PBEsol predicts that the Co-Al compound CoAl<sub>2</sub> (space group No. 164) has a DOS within ~0.2 eV of E<sub>F</sub> of 0.604 states/eV per atom, a Fermi-surface average of v<sub>F</sub> of 4.635 10⁵ m/s, an electron spin polarization in an energy window around E<sub>F</sub> of -5.61 %, a polycrystalline shear modulus in the Voigt-Reuss-Hill approximation of 60.37 GPa, an aggregate Young's modulus Y (VRH) of 155.9 GPa and a second-order elastic constant C<sub>11</sub> of 199.6 GPa.

r2SCAN gives nickeline (NiAs) (space group P63/mmc) a DOS within ~0.2 eV of E<sub>F</sub> of 0.534 states/eV per atom and a Fermi-surface average of v<sub>F</sub> of 5.658 10⁵ m/s.